Computed values

Calculations on the etch step *RuO + *F → RuOF(g) (the Ru is an adatom, and takes F from the terrace) on Ru(10-10) bearing 4.4 terrace F per nm² (periodic surface cell, 0.92 nm² in area) with r2SCAN+rVV10 (remark: its electronic state is in doubt; r2SCAN+rVV10's magnetism here may be an artefact; the saddle may be that of another motion) yield a Bader charge of the reacting F atom at the transition state of -0.61 e.